Computed values

At the r2SCAN+D3(BJ) level, BiSAt [P21/m, no. 11] (+3% uniaxial strain along [100]) shows a distance from At to its farthest first-shell neighbor of 3.412 Å and an average transverse strain of -0.695 %.